First-principles data

compound, symmetry, system, theory, remark, result
Ca5Mg, P4/mmm, "(110) surface, 5.6 Å film", DFT (LDA), doubtful, electronic DOS in a window of about ±0.2 eV centered on the Fermi energy 1.134 states/eV per atom
monoclinic Ca3Sn2PbHg3O6Cl6, No. 8, -, WC, -, effective mass of electrons 0.67 m_e